PBEsol + defect scattering theory run on orthorhombic TiAl2 (Cmmm, No. 65), N–vacancy defect pair (N_i–V_Al), V_Al on the 2b site, cell setting with a < b (remark: not checked against measurements) finished: Δρ_0,avg/c in the dilute limit = 23.0 μΩ cm per at.%
r²SCAN + defect scattering theory run on cubic NiSi2 (nickel disilicide) (Fm-3m, No. 225), one added atom of platinum, kick-out configuration on an Ni site (remark: not checked against measurements; the real crystal may never be dilute in its defects; less reliable, as a host atom has left its site) finished: dρ_0/dc (c → 0) = 16.7 μΩ cm per at.%
LAK + defect scattering theory run on orthorhombic ScSi (scandium monosilicide) (Cmcm, No. 63), O–vacancy defect pair (O_i–V_Sc), in a hole beside the vacant site (remark: not checked against measurements; another form may be the real one) finished: Δρ_0,avg/c in the dilute limit = 64.9 μΩ cm per at.%
RPBE + defect scattering theory run on rhombohedral CaSi2 (calcium disilicide) (R-3m, No. 166), N–vacancy defect pair (N_i–V_Ca), in a hole beside the vacant site (remark: not checked against measurements; less reliable, as a host atom has left its site; probably only metastable against splitting into two defects) finished: Δρ_0,avg/c in the dilute limit = 61.7 μΩ cm per at.%
r²SCAN + defect scattering theory run on cubic LiAl3 (Pm-3m, No. 221), C–vacancy defect pair (C_i–V_Li) (remark: not checked against measurements; probably only metastable against splitting into two defects) finished: dρ_0/dc (c → 0) = 10.9 μΩ cm per at.%
RPBE + defect scattering theory run on Al4Ca (I4/mmm), rearranged defect that began as C on Al's site, begun on the 4d Al site (remark: not checked against measurements; a host atom left its site as it relaxed; may depend on the cell's size) finished: Δρ_0,avg/c in the dilute limit = 63.8 μΩ cm per at.%
PBEsol + defect scattering theory run on cubic RuAl (ruthenium aluminide) (Pm-3m, No. 221), H at a vacancy of Ru near Ru on Al's site (remark: not checked against measurements; it's magnetic in only some functionals) finished: dρ_0/dc (c → 0) = 13.5 μΩ cm per at.%
PBEsol + defect scattering theory run on tetragonal Al3Ti (titanium trialuminide) (I4/mmm, No. 139), N–vacancy defect pair (N_i–V_Al), V_Al at Wyckoff 4d, D0₂₂ (Al3Ti-type) (remark: not checked against measurements) finished: Δρ_0,avg/c in the dilute limit = 24.5 μΩ cm per at.%